DFT results

tetragonal TmCrGe [I4/mmm]
functional: DFT-r2SCAN
remark: 4f moments left out
largest atomic magnetic moment: 3.26 μ_B
magnetic polarization J: 0.00 T
Fermi-level spin polarization magnitude: 0.00 %
lowest energy among non-FM spin configurations, referenced to FM: -298 meV per magnetic atom

Pb6CuTi5O17 [P4mm]
functional: r2SCAN+rVV10
magnetization M: 0.00 μB per atom

Mg3FeInN4 [P21/c]
functional: DFT-r2SCAN
calculated bandgap energy: 1.43 eV

monoclinic ScMoO4F [C2/c]
functional: G₀W₀@r2SCAN
offset of the lowest direct bandgap above the fundamental bandgap in one-shot GW before excitonic corrections: 0.08 eV

V5B4 [I4/mmm]
functional: DFT-r2SCAN
incompressibility: 257 GPa

monoclinic Ag2FeSbC2O4F12 [Cm]
functional: r2SCAN+rVV10
largest atomic magnetic moment: 3.89 μ_B
magnetic polarization J: 0.17 T
lowest energy among non-FM spin configurations, referenced to FM: 17 meV per magnetic atom

rhombohedral Nb4Mn4Fe9Os3Ge4 [R3]
functional: r2SCAN+rVV10
D_calc: 9.82 g/cc
formation energy with respect to competing phases: 46 meV per atom
cohesion energy: 5.49 eV per atom
Fermi-level density of states: 0.39 per eV per atom

monoclinic Ni2Pd16B3 [C2/m], (11-3) slab
functional: DFT-r2SCAN
surface energy: 1.67 J m⁻²